With r2SCAN+rVV10, we obtain for the reaction P=O + NH3 → P(NH2)-OH of one molecule with one P=O bond in phosphosilicate glass with one P to eight Si (modelled as Si32P4O74) (at one 1.46 Å bond picked as typical, with the attacked P bonded to O at 1.46, O at 1.55, O at 1.57 and O at 1.57 Å, and the double bond's O to 1 P, before the molecule comes) (remark: the glass is a bond-switching model) a Bader effective charge of the P being attacked of 3.78 e and a net Bader charge on the double-bond oxygen of -1.48 e.

Calculations on the reaction P-O + HF → P-F + H-O of one molecule with one P-O bond in borophosphosilicate glass (Si28B6P4O75, B:P:Si = 3:2:14) (at one 1.57 Å bond picked for a low transition state and for a low product, with the attacked P bonded to 4 O, and the leaving O to 1 P and 1 Si at an angle of 151° to the bond, in the product) with r2SCAN+rVV10 (remark: the glass is a bond-switching model) yield a Bader effective charge of the P being attacked of 3.78 e, a net Bader charge on the departing O of -1.50 e, an AIM charge on the fluorine atom from the reactant molecule of -0.81 e and a q_Bader(transferred H) of 0.69 e.